Computed values

Formula & Space group & Case & Theory & Remark & Result \\
\hline
bare (010)-oriented β-Ga2O3 surface & - & surface Ga atom (bonded to 4 O; level with the adsorbate-free surface's top heavy atom; one of 2 alike) beside intact adsorbed HCOOH, coverage = 0.73/nm2 & r2SCAN on r2SCAN+rVV10 geometries & the surface is metastable, as it has a lower form; at best metastable, as a reacted form is lower; a bond of the surface opens & Bader atomic charge q(Ga) in the electronic ground state 1.88 e; q_Bader(Ga) with the core hole (hole charge included) 2.26 e \\
zinc-blende gallium(III) arsenide & F-43m, no. 216 & As-Be pair (As(Ga)–Be(Ga)), charge state -1 & r2SCAN meta-GGA & - & Ga Bader charge (mean of 2 atoms, 4.4 Å from defect centre) 0.66 e; net atomic charge from Bader analysis for one As atom 4.4 Å from the center of the defect -0.58 e; Ga Bader charge (mean of 2 atoms, 5.2 Å from defect centre) 0.66 e; net atomic charge from Bader analysis for one Ga atom 5.9 Å from the center of the defect 0.66 e \\
WC (tungsten monocarbide) & P-6m2, no. 187 & interstitial Ga atom (Ga(i)) & r2SCAN meta-GGA & - & q_Bader(Ga) 0.32 e; Ga site moment, m(Ga) 0 Bohr magnetons; trace of the relaxation volume tensor 15.7 Å3; minimum Ga-C distance 1.86 angstrom; minimum Ga-W distance 2.35 angstrom \\
HfZrO4 (hafnium zirconate) & Pc, no. 7 & Ga-Sr pair (Ga(Hf)–Sr(Hf)), polar orthorhombic phase, Hf and Zr in alternate (001) planes, charge -3, atom: Ga with 5 O at 1.89 to 2.28 Å, part of the defect & r2SCAN meta-GGA & - & ground-state q_Bader(Ga) 1.95 e \\